* OH-terminated amorphous SiO2 (4.1 OH nm⁻²), reaction O-H* + Hf(NO3)4 → O-Hf(NO3)3* + HNO3 at a full inhibitor layer of bis(dimethylamino)dimethylsilane (bound by SiMe2(NMe2)2 + H* → SiC4H12N* + C2H7N; 2.1 per nm²), surface cell area 1.45 nm², p = 10 Pa: transition-state theory on optB88-vdW//r2SCAN+rVV10 (remark: not checked against measurements; from a constrained structure, not a true saddle; one patch of a glass that a learned potential made; the slab has a lower form; with estimated vibrations) log10 of the net rate per site in s⁻¹, ignoring competing reactions (150 °C) -4.0, log10 of the net rate per site in s⁻¹, ignoring competing reactions (250 °C) -3.6, log10 of the net rate per site in s⁻¹, ignoring competing reactions (350 °C) -3.3